Calculated properties

interstitial F in amorphous In-Ga oxide (In:Ga = 1:5)
functional: HSE06 (relaxed in HSE06)
remark: a learned potential made the glass; not checked against measurements; a lower hop is often missed; one hop doesn't show how mobile it is
standard deviation over sites of the lowest single-hop barrier (charge -1, F moves to another place): 0.47 eV